HSE06 hybrid DFT gives a neutral In interstitial in ZrPtIn5 [P4/mmm] (28-atom cell, from the pure elements) (remark: doubtful: it includes the strain energy of another functional's geometry) a defect formation energy of 2.42 eV. DD-RSH-CAM gives zirconium tin selenide (ZrSn4Se10) [No. 164] a theoretical widest gap near the Fermi level of 1.174 eV and a theoretical gap between filled and empty levels of 1.174 eV. r2SCAN meta-GGA predicts that Zr at the Sc position (site 2 of 2) in Mg-Sc-Ag compound MgSc4Ag5 [No. 123] (1 in 16) has a substitution energy of 0.77 eV. When undoped Ag2PbGeS4 (orthorhombic, Ama2) is measured, the band gap is 1.68 eV. HSE06 hybrid DFT predicts that Br at the S position (site 3 of 3) in Ag2PbGeS4 [No. 40] (12.5% Br) has a theoretical widest gap near the Fermi level of 1.191 eV, a theoretical gap between filled and empty levels of 1.191 eV, a net spin moment of the cell of 1 μB and a largest spin moment on one atom of 0.223 μB. WC predicts that neutral O in an interstitial position in cesium lithium zirconium fluoride (CsLiZrF6) [No. 149] (27-atom cell) has a theoretical widest gap near the Fermi level of 3.108 eV and a theoretical gap between filled and empty levels of 3.108 eV. optB88-vdW gives a neutral O vacancy in calcium bismuth tantalum oxide (Ca2BiTaO6) [No. 148] (30-atom cell, from the pure elements) (remark: doubtful: it includes the strain energy of another functional's geometry) a defect formation energy of 4.67 eV. rVV10 gives Pt2Te2Se5S3 [No. 1] a mean distance from S to its 2 nearest neighbours of 2.506 Å. HSE06 hybrid DFT gives YPd2Si [P63/mmc] (remark: doubtful: it includes the strain energy of another functional's geometry) an energy of formation of -1.04 eV/atom.